Calculated properties

Formula & Symmetry & Functional & Result \\
\hline
ordered Sn$_{0.75}$Ge$_{0.25}$S & Pm & r2SCAN+rVV10 & field gradient Vzz (Ge) -8.64 ×10²¹ V/m²; field gradient's asymmetry (Ge) 0.27; quadrupole coupling size (Ge) 40.9 MHz; highest NQR line (Ge) 6.78 MHz \\
Gd$_2$O$_2$(SeO$_4$) & I$\bar{4}$2m & r²SCAN & mean Bader basin volume (Gd) 15.3 Å³; mean Bader basin volume (Se) 7.8 Å³; mean Bader basin volume (O) 14.6 Å³ \\
ScZrPtZn & Pmmm & r²SCAN & field gradient Vzz (Sc) -2.92 ×10²¹ V/m²; field gradient's asymmetry (Sc) 0.14; quadrupole coupling size (Sc) 15.5 MHz; highest NQR line (Sc) 3.32 MHz; field gradient Vzz (Zr) 6.21 ×10²¹ V/m²; field gradient's asymmetry (Zr) 0.10 \\
PdH$_6$C$_4$O$_4$ & P2$_1$/m & HSE06 & calculated least direct gap 2.54 eV; calculated band gap with spin-orbit coupling 2.54 eV \\
NaLiCO$_3$ & P1 & r2SCAN shifted to the HSE06 gap & onset of direct absorption at 1 per μm 7.46 eV; calculated onset above band gap 0.82 eV; onset of direct absorption at 10 per μm 8.39 eV; direct absorption at 589 nm 0.00 per μm; efficiency of an ideal solar cell 0.5 μm thick by direct absorption 0.0 % \\
RbNiPu$_2$S$_4$ & Cmcm & r²SCAN & site moments (Ni) -0.86 μB; site moments (Pu) 4.68 μB \\
HfVIr & Imma & r²SCAN & resistivity times mean free path along worst axis 16.7 ×10⁻¹⁶ Ω m² \\
TaNbPd & I4mm & r²SCAN & states at Fermi level with spin-orbit coupling 0.85 per eV per atom \\